First-principles data

Q: What does r2SCAN ΔSCF on r2SCAN+rVV10 geometries give for a Sb atom (in C2H6NSb; bonded to N, and to O of the surface) of the adsorbed product of the step O-Sb(NMe2)2* + H → O-Sb(NMe2)* + HNMe2 (earlier: Sb(NMe2)3 binds at O-H and loses NMe2 as HNMe2) on α-cristobalite SiO2(101) with 4.9 single silanols per nm² (coverage 0.61 per nm²) (remark: not checked against measurements; the product may have lower forms; about the mean of a spin-split line)?
A: The initial-state part of the Sb 3d5/2 shift (relative to Sb bonded to 3 N in gaseous Sb(NMe2)3) is 0.83 eV.